Simulation summary

Formula	Space group	Case	Theory	Remark	Result
Zn2TiSnO6	No. 146	+1% [0001] uniaxial strain	PBEsol	-	mean ε_trans -0.267 %
MgCdSn2O6	No. 146	applied [11-20]–[0001] shear of +1.8%	PBE+D3(BJ)	-	harmonic mean of the directional hole effective masses 2.233 m_e; total energy per atom referenced to zero strain 0.610 meV per atom; shear stress τ 0.847 GPa
In2PAs	No. 122	-	PBEsol	-	Voigt–Reuss–Hill shear modulus 29.28 GPa; modulus of elasticity (Hill average) 75.68 GPa; C11 86.14 GPa; C12 47.83 GPa; C13 48.18 GPa; C33 86.23 GPa
HfSn2SSe5	-	sheet, -1.5% biaxial strain in its plane	PBEsol	-	avg. NN distance r_NN 2.629 Å; thickness between the outermost atoms 3.326 Å; minimum first-shell coordination distance d_min of S 2.495 Å; distance from sulfur to the furthest atom in its first coordination sphere 2.690 Å
Zr2N2O	No. 1	-4.5% [001] uniaxial strain	PBE	-	total energy per atom referenced to zero strain 16.48 meV per atom; σ_uniaxial (tensile > 0) -8.690 GPa
BaZnAsF	No. 129	-0.8% [100] uniaxial strain	PBEsol	-	total energy per atom referenced to zero strain 0.397 meV per atom; σ_uniaxial (tensile > 0) -0.774 GPa
TiCoNi2Al2	Amm2	-	PBE	-	formation energy from the elements -0.47 eV/atom
Ni3Bi2PtO8	P-1	-	PBE+U	-	unit-cell edge length a 5.860 Å; unit-cell edge length b 6.170 Å; cell parameter along the c axis 6.266 Å
NiSi2	I4/mmm	-	PBE	-	density of states at the Fermi energy 0.565 states/eV per atom; Fermi-surface average of v_F 6.286 10⁵ m/s; E − E_fluorite 369.7 meV per atom
CrMnSb2	No. 58	-	SevenNet-l3i5 (machine-learned potential)	-	Voigt–Reuss–Hill shear modulus 33.34 GPa; modulus of elasticity (Hill average) 86.31 GPa; ν_H 0.294; polycrystalline P-wave velocity 3.968 km s⁻¹; speed of sound (shear waves, polycrystal) 2.143 km s⁻¹; Debye temperature from elastic constants 262.2 K
TaNi3GeSi3	No. 6	-	PBEsol	-	formation energy from the elements -0.36 eV/atom
NbWS4	No. 8	+2.4% [001] uniaxial strain, lateral dimensions fixed	GFN1-xTB (tight binding)	-	mean density of states in a window of roughly ±0.2 eV centred on E_F 0.748 states/eV per atom; total energy per atom referenced to zero strain 4.440 meV per atom; σ_uniaxial (tensile > 0) 3.394 GPa
Zn5SSe3Te	Imm2	+1.6% biaxial strain in the (001) plane	PBE	without LO-TO splitting	highest phonon wavenumber at q = 0 (without LO–TO splitting) 269 cm-1
MgGeN2	R-3m	-	PET-OMat-S (machine-learned potential)	without LO-TO splitting	highest phonon wavenumber at q = 0 (without LO–TO splitting) 670 cm-1
CaAl2TiO6	No. 123	-	rigid-ion Morse (force field)	-	lowest q = 0 optical phonon frequency ν_opt (minus sign if imaginary) -244.1 cm-1
YScTa2O8	No. 3	(001)-plane biaxial strain: +0.5%	GW (G0W0 from PBE)	-	calculated direct band gap 5.974 eV
LiInO2	No. 141	(001)-plane biaxial strain: +2.4%	SCAN	-	mean atomic volume 11.0 Å³/atom
TiNbRu4Al2	P4/mmm	+1% biaxial strain in the (001) plane	WC	-	mean density of states in a window of roughly ±0.2 eV centred on E_F 0.641 states/eV per atom
Ge2CO2	No. 119	(001)-plane biaxial strain: +1%	PBE+D3	-	lowest q = 0 optical phonon frequency ν_opt (minus sign if imaginary) 168.5 cm-1
LiAgF2	I-42d	-	PBE	-	formation energy from the elements -1.92 eV/atom
LaLuAl2O6	No. 121	-	HSE06@PBE	-	calculated direct band gap 5.583 eV
Al4P2AsSb	No. 25	-2% [010] uniaxial strain	r2SCAN	-	calculated direct band gap 1.076 eV
Ge2SnSiO8	No. 47	using the Hf2SnSiO8 cell parameters	r2SCAN	-	harmonic mean of the directional hole effective masses 1.736 m_e
ZrTi3Si4	Pmm2	-	RPBE	-	mean density of states in a window of roughly ±0.2 eV centred on E_F 0.470 states/eV per atom
Ga4P2AsSb	No. 82	-	GFN1-xTB (tight binding)	-	Voigt–Reuss–Hill shear modulus 31.68 GPa; modulus of elasticity (Hill average) 81.38 GPa; C11 92.16 GPa; C12 47.70 GPa; C13 48.65 GPa; C33 91.71 GPa
In2GaP3	No. 44	-0.8% [010] uniaxial strain	PBEsol	-	m_e* 0.07 m_e
TiWS3Se	No. 156	-	vdW-DF-cx	-	calculated band gap 0.00 eV
InGaSe2	No. 187	-	r2SCAN+D4	doubtful: it includes the strain energy of another functional's geometry	formation energy from the elements -0.65 eV/atom
Cu3Al	No. 123	-	PBE	without LO-TO splitting	highest phonon wavenumber at q = 0 (without LO–TO splitting) 283 cm-1
cubic perovskite SrVO3	-	under biaxial strain of +1% in the (111) plane, other dimensions fixed	SevenNet-0 (machine-learned potential)	-	total energy per atom referenced to zero strain 2.281 meV per atom; ⟨σ_∥⟩ (tension positive) 3.016 GPa
ZrSeTe	No. 160	-	PBE+D3(BJ)	-	Fermi-surface average of v_F 2.274 10⁵ m/s
Co4GeSi3	No. 146	+0.5% [0001] uniaxial strain	MACE-MPA-0 (machine-learned potential)	-	mean atomic volume 11.2 Å³/atom